Computed values

Q: What does r2SCAN-D4//ωB97X-D3(BJ) give for the TaCl<sub>4</sub>⁺ + CF<sub>3</sub> + 2e⁻ channel in electron ionization of gas-phase Ta(CF<sub>3</sub>)Cl<sub>4</sub> (remark: not checked against measurements)?
A: The minimum energy thermochemically required for the reaction at 0 K is 9.13 eV.

Q: What does CCSD(T)//ωB97X-D3(BJ) give for the gas-phase dissociative electron attachment e⁻ + SiH2(NCO) → SiH(NCO)⁻ + H (remark: not checked against measurements)?
A: The minimum energy thermochemically required for the reaction at 0 K is 1.29 eV.

Q: What does CCSD(T)//ωB97X-D3(BJ) give for the process SiFClBr(g) + e⁻ → SiFCl(g) + Br⁺(g) + 2e⁻ (remark: not checked against measurements)?
A: The minimum energy thermochemically required for the reaction at 0 K is 13.65 eV.

Q: What does r2SCAN-D4//ωB97X-D3(BJ) give for the gas-phase dissociative electron attachment e⁻ + Zn(OtBu)2 → Zn(OtBu)⁻ + OtBu (remark: not checked against measurements)?
A: The minimum energy thermochemically required for the reaction at 0 K is 1.93 eV.

Q: What does B2GP-PLYP-D3(BJ)//ωB97X-D3(BJ) give for the gas-phase dissociative ionization e⁻ + GeMe3(O2CH) → GeMe2(O2CH) + CH3⁺ + 2 e⁻ (remark: not checked against measurements)?
A: The minimum energy thermochemically required for the reaction at 0 K is 13.23 eV.

Task: estimate the B2GP-PLYP-D3(BJ)//ωB97X-D3(BJ) result for the gas-phase dissociative ionization e⁻ + EtNH2 → CH2NH2 + CH3⁺ + 2 e⁻ (parent molecule: ethylamine) (remark: this method's mean absolute error is over its lab check's limit).
Answer: minimum energy thermochemically required for the reaction at 0 K 13.14 eV

Q: What does ωB97M-V//ωB97X-D3(BJ) give for the dissociative attachment of a free electron to SiCl<sub>2</sub>(C<sub>2</sub>H<sub>4</sub>) (gas phase, products SiCl(C<sub>2</sub>H<sub>4</sub>)⁻ and Cl) (remark: not checked against measurements)?
A: The minimum energy thermochemically required for the reaction at 0 K is 2.28 eV.

Q: What does PBE0-D3(BJ)//ωB97X-D3(BJ) give for the gas-phase dissociative electron attachment e⁻ + SnF4(SMe2) → SnF3(SMe2)⁻ (as loosely held pieces) + F (remark: not checked against measurements)?
A: The minimum energy thermochemically required for the reaction at 0 K is 0.96 eV.

Task: estimate the ωB97M-V//ωB97X-D3(BJ) result for the gas-phase dissociative ionization e⁻ + Mo(CO)4(NMe3) → Mo(CO)3(NMe3) + CO⁺ + 2 e⁻ (remark: not checked against measurements).
Answer: minimum energy thermochemically required for the reaction at 0 K 15.65 eV

Q: What does ωB97M-V//ωB97X-D3(BJ) give for the gas-phase dissociative electron attachment e⁻ + Li(MeCp) → Li + MeCp⁻ (remark: not checked against measurements)?
A: The minimum energy thermochemically required for the reaction at 0 K is 1.93 eV.

Q: What does r2SCAN-D4//ωB97X-D3(BJ) give for the BiF<sub>3</sub> + F⁻ channel of DEA to gaseous BiF<sub>4</sub> (remark: not checked against measurements)?
A: The minimum energy thermochemically required for the reaction at 0 K is -2.02 eV.

Task: estimate the B2GP-PLYP-D3(BJ)//ωB97X-D3(BJ) result for the gas-phase ion-pair formation e⁻ + HfCl2(OH) → HfCl2⁺ + OH⁻ + e⁻ (remark: not checked against measurements).
Answer: minimum energy thermochemically required for the reaction at 0 K 11.45 eV

Task: estimate the B2GP-PLYP-D3(BJ)//ωB97X-D3(BJ) result for the gas-phase ion-pair formation e⁻ + HC3N → CHCC⁻ + N⁺ + e⁻ (parent molecule: cyanoacetylene) (remark: not checked against measurements; a ground state's spin is unsure).
Answer: minimum energy thermochemically required for the reaction at 0 K 21.13 eV

Q: What does PBE0-D3(BJ)//ωB97X-D3(BJ) give for the electron-induced heterolytic dissociation Ni(CO)(PH<sub>3</sub>) → Ni(CO)⁻ + PH<sub>3</sub>⁺ in the gas phase (remark: not checked against measurements)?
A: The minimum energy thermochemically required for the reaction at 0 K is 10.66 eV.

Task: estimate the PBE0-D3(BJ)//ωB97X-D3(BJ) result for the gas-phase dissociative ionization e⁻ + AlMe3(SMe2) → AlMe2(SMe2)⁺ + CH3 + 2 e⁻ (remark: not checked against measurements).
Answer: minimum energy thermochemically required for the reaction at 0 K 8.39 eV

Task: estimate the r2SCAN-D4//ωB97X-D3(BJ) result for the gas-phase dissociative ionization e⁻ + SeH(tBu) → Se(tBu)⁺ + H + 2 e⁻ (remark: not checked against measurements).
Answer: minimum energy thermochemically required for the reaction at 0 K 11.50 eV